DFT results

1. amorphous-phase InGaZnO<sub>4</sub>, O atom (bonded to 2 In, 1 Ga and 1 Zn; 2.62 Å from the defect) at interstitial H (charge -1; as a hydroxyl; nearest metals Zn at 2.4 Å, Ga at 2.4 Å, Zn at 2.5 Å, In at 2.7 Å and In at 2.8 Å): DFT (r2SCAN) (remark: not checked against measurements; a learned potential made the glass; metals trap two of the electrons, and in HSE06 such forms are almost never as stable as charge +1; without the cell's charged background, about 0.2 eV higher per unit of positive charge; with the core hole its sign may differ) ΔE<sub>B</sub>(O 1s, initial state) with respect to the pristine-film O average 0.23 eV, defect-induced initial-state shift in the O 1s binding energy of the same atom 0.03 eV